Computed values

Crystal; Symmetry; System; Functional; Remark; Substitution energy [eV]
rhombohedral Rh3Bi2S2; R-3m; manganese substituting for rhodium (Mn_Rh), 1 out of 12; r²SCAN; -; -0.24
SiS2; P21/c; Pd substituting for Si, 1 in 12; rVV10; -; 3.06
trigonal ThNiAl; P31m; lead substituting for aluminum (Pb_Al), 1 out of 9; HSE06; -; 0.55
tetragonal Cs2WSBr5; I4mm; arsenic substituting for sulfur (As_S), 1 out of 4; HSE06; doubtful: it includes the strain energy of another functional's geometry; 1.38
rhombohedral Sc4AgZnGa2; R-3m; lanthanum substituting for scandium (La_Sc) (8-fold site), 1 out of 16; PET-OMat-S (machine-learned potential); -; 0.76
trigonal CaCo2P2; P3_221; ruthenium substituting for cobalt (Ru_Co) (site 2 of 2), 1 out of 12; PBEsol; -; 0.42
A15 Nb3Ge; Pm-3n; Re substituting for Nb, 1 in 24; PET-OMat-S (machine-learned potential); -; 0.12
hexagonal YTlSSe; P6_3mc; tellurium substituting for selenium (Te_Se), 1 out of 8; PBEsol; -; 0.81
orthorhombic CaPd2Sb; Pnma; zirconium substituting for calcium (Zr_Ca), 1 out of 8; r2SCAN+SOC; doubtful: it includes the strain energy of another functional's geometry; 0.89
tetragonal Mg2CdHgSe4; I-42m; gallium substituting for mercury (Ga_Hg), 1 out of 4; HSE06; doubtful: it includes the strain energy of another functional's geometry; 0.40
trigonal Ti2SiMoC4; P3m1; germanium substituting for carbon (Ge_C) (next to 1 Si and 3 Ti), 1 out of 16; SG4; -; 2.35
monoclinic Hg2Zn3SeTe4; Cm; antimony substituting for tellurium (Sb_Te) (site 3 of 4), 1 out of 12; mBEEF; doubtful: it includes the strain energy of another functional's geometry; 1.33
rock-salt PbTe; Fm-3m; Au substituting for Pb, 1 in 16; PBEsol; -; 1.70
monoclinic Nb5Al; C2/m; tin substituting for aluminum (Sn_Al), 1 out of 4; r²SCAN; -; 0.04
AlB2-type VB2; P6/mmm; tungsten substituting for vanadium (W_V), 1 out of 8; HSE06; -; 2.15
Sn7Ge2Si5; R3m; Al substituting for Ge (next to 1 Si and 3 Sn), 1 in 6; PET-OMat-S (machine-learned potential); -; 0.32
Nb6RuAu; Pm-3; Ag substituting for Ru, 1 in 4; vdW-DF3-opt1; doubtful: it includes the strain energy of another functional's geometry; 1.56
tetragonal CoAlGe; P4/nmm; silicon substituting for germanium (Si_Ge), 1 out of 8; HSE06; -; -0.32
monoclinic PdNi4Cu3; P2/c; gold substituting for copper (Au_Cu) (site 1 of 2), 1 out of 12; PBEsol; -; 0.26
GaAl2P3; P31m; Sn substituting for Ga, 1 in 6; r²SCAN; -; 1.99
rhombohedral Ru6NiAl7; R-3; silicon substituting for aluminum (Si_Al) (next to 1 Ni and 7 Ru), 1 out of 14; r²SCAN; -; -0.35
Cu2ZnO4; I41/amd; Ga substituting for Zn, 1 in 4; r2SCAN+D3(BJ); not the ground state; -1.63
triclinic Cd2Hg3Zn2Te7; P1; gallium substituting for mercury (Ga_Hg) (site 3 of 3), 1 out of 6; optB88-vdW; doubtful: it includes the strain energy of another functional's geometry; -0.10
IrIn3; P42/mnm; Tl substituting for In (2-fold site), 1 in 24; r²SCAN; -; 0.58
rhombohedral In2Al3PAs4; R3m; magnesium substituting for indium (Mg_In) (site 2 of 2), 1 out of 8; PBEsol; -; -0.16
tetragonal MgHgZn2S4; I-42m; copper substituting for mercury (Cu_Hg), 1 out of 4; r2SCAN+rVV10; -; 0.55
tetragonal SrZnSb2; P4/nmm; potassium substituting for strontium (K_Sr), 1 out of 8; optB88-vdW; doubtful: it includes the strain energy of another functional's geometry; 1.29
monoclinic La6SbBi5; C2/m; tin substituting for bismuth (Sn_Bi) (site 1 of 3), 1 out of 15; r²SCAN; -; 1.30
trigonal Zr3SSe3Te2; P3m1; phosphorus substituting for tellurium (P_Te) (site 1 of 2), 1 out of 8; rVV10; -; 0.78
hexagonal SrZn5; P6/mmm; indium substituting for zinc (In_Zn) (6-fold site), 1 out of 30; PET-OMat-S (machine-learned potential); -; 0.33
hexagonal Ni3Zn4; P6_3/m; aluminum substituting for zinc (Al_Zn) (next to 9 Ni and 3 Zn), 1 out of 16; r²SCAN; -; -0.94
orthorhombic Sr2Pd3ZnSi4; C222; lead substituting for silicon (Pb_Si) (site 3 of 3), 1 out of 12; PBEsol; -; 0.48